First-principles data

gas-phase dissociative electron attachment e⁻ + SiH3(iBu) → SiH3 + iBu⁻ by PBE0-D3(BJ)//ωB97X-D3(BJ) (remark: not checked against measurements) → thermochemical threshold at 0 K 3.53 eV
dissociation of aqueous [Cu(HSO₄)(H₂O)₃] into H⁺ and [Cu(SO₄)(H₂O)₃]⁻, ligand, in any protonation state: sulfate by ωB97M-V/SMD//B3LYP-D4 with no outer waters and a literature proton hydration energy (remark: this method missed its lab check; the method's mean absolute error on like measurements is 4.1 log units) → acidity constant pK_a at 25 °C -0.4, standard reaction free energy ΔG° at 25 °C -2.2 kJ/mol
a-HfO₂/a-InGa₃Zn₂O₈ stack, Ga atom (bonded to 5 O at 1.85 to 2.21 Å; 6.8 Å into the amorphous InGa3Zn2O8 from the interface) in a stack by r²SCAN ΔSCF on HSE06 geometries (remark: atoms' shifts narrowly missed their lab check; one small model of the interface) → EB − ⟨EB⟩ for Ga 2p (average taken inside the amorphous InGa₃Zn₂O₈) 0.33 eV
BH₂Br* → BH₂* + Br* on Mo(110) by r²SCAN+rVV10//rev-vdW-DF2 (remark: not checked against measurements) → reaction energy at infinite separation of the adsorbed species -1.17 eV
two-atom system of uncharged Be and Ar in free space, lowest electronic state found, the interaction energy over the bare nuclei's repulsion by scalar-relativistic r²SCAN (remark: not checked against measurements) → Coulomb screening factor for atoms 1.3 Å apart 0.0109, Coulomb screening factor for atoms 1.4 Å apart 0.00809, Coulomb screening factor for atoms 1.5 Å apart 0.00620, Coulomb screening factor for atoms 1.6 Å apart 0.00489, Coulomb screening factor for atoms 1.8 Å apart 0.00331, Coulomb screening factor for atoms 2 Å apart 0.00240
aqueous cleavage of the Si-Si bond of SiH2(OH)-SiH2PH2 (a cluster model of phosphorus-doped silicon) by OH⁻, 3 further explicit waters, etchant at 1 mol/L, associative path by LC-ωPBE-D3(BJ)/SMD//B3LYP-D4 (remark: this method missed its lab check) → largest free energy barrier at 25 °C measured from the reactants or any preceding minimum 55.7 kJ/mol, per-bond log10 TST rate (rate in s⁻¹) for 1 M etchant at T = 25 °C 3.0
fluorinated In₂O₃(111) surface of the bixbyite phase at a F coverage of 3.4 nm⁻², top In atom (originally bonded to 3 O and 3 F) carrying 1 PMe3, 1.78 nm² cell by r²SCAN+rVV10 (remark: a state may be metastable) → Bader charge on In 1.78 e, net Bader charge of all ligands 0.40 e, outward movement of the In atom 0.22 Å, smallest bond length linking the indium atom to the surface 2.12 Å, number of bonds anchoring the indium atom to the surface that remain 6
single W atom adsorbed at a close-packed step of Cu(100) by transition-state theory on r²SCAN+rVV10 (remark: this method missed its lab check on barriers; the adatom is metastable, as it's lower once it enters or rearranges the surface; functionals disagree on its spin; the prefactor is assumed, and may be tenfold off) → exchange rate per path for step descent at 25 °C 1.5e+06 s⁻¹, exchange rate per path for step descent at 100 °C 2.7e+07 s⁻¹, exchange rate per path for step descent at 250 °C 6.9e+08 s⁻¹, exchange rate per path for step descent at 400 °C 4.2e+09 s⁻¹
a single Cu adatom on W(110) with Au in a quarter of its top layer by r²SCAN+rVV10 (remark: not checked against measurements; the added element's arrangement is assumed) → activation energy for adatom hopping along the easiest direction 0.641 eV, surface exchange barrier 0.465 eV
atomic Cl adsorbed on bare monoclinic ZrO2(001), coverage 0.93 per nm² by ωB97M-V//r²SCAN+rVV10 (remark: not checked against measurements; the surface is metastable, as it has a lower form; a bond of the surface opens) → adsorption energy (negative if bound) -2.07 eV, E(adsorbate/surface) − E(surface) − ½E(Cl₂) -0.82 eV
surface reaction AlI₃(ads) + CoCl₂(ads) → AlClI₃(ads) + CoCl(ads) on Al/Co-terminated CoAl(110) by r²SCAN+rVV10//rev-vdW-DF2 (remark: the same calculation in rev-vdW-DF2 missed its lab check; an adsorbate has partly split; the energy of spin polarization is rev-vdW-DF2's; close to its periodic image, so may depend on the cell's size; may be too high, as its change with spin is borrowed; only an estimate, as no saddle converged; the slab's lower magnetic state isn't used) → E_act vs. separately adsorbed reactants 0.78 eV
gas-phase reaction Se(nPr)2 → SeH(nPr) + propene by ωB97M-V//PBE0-D3(BJ) (remark: not checked against measurements) → one-step enthalpic barrier at 298 K 287.9 kJ/mol, Gibbs free energy of activation at 298 K and 1 bar (one step) 285 kJ/mol, Gibbs free energy of activation at 500 K and 1 bar (one step) 282 kJ/mol, Gibbs free energy of activation at 700 K and 1 bar (one step) 280 kJ/mol